Task: estimate the r2SCAN+rVV10 result for the etch step (*O)3Si(OSi(CH3)3) + HF(g) + HF(g) → (*O)2SiF(OSi(CH3)3) + *OH + HF(g) (HF breaking the Si-O back bond, with a second HF as the proton's relay) on amorphous SiO<sub>2</sub> bearing 2.1 trimethylsiloxy groups and 2.1 OH groups per nm² (reacting Si initially has O nearest neighbors at 1.60, 1.60, 1.66 and 1.66 Å and loses its bond to the one at 1.66 Å, 1.45 nm² cell) (remark: one patch of a glass that a learned potential made; one site of one small amorphous model; the reference surface relaxed to a lower form).
Answer: Si-F distance at the transition state (a bond that the reaction forms) 1.97 Å, F-H distance at the transition state (a bond that the reaction forms) 1.14 Å, O-H distance at the transition state (a bond that the reaction forms) 1.11 Å, F-H bond length at the saddle point, shorter of two broken bonds 1.14 Å, transition-state F-H bond length, longer of the two bonds broken 1.26 Å and scissile Si–O bond length in the transition structure 1.81 Å